Compound	Symmetry	Case	Method	Surface energy [J/m2]
orthorhombic NaAs	P212121, #19	(100) facet, 14.8 Å thin film	PBEsol	0.54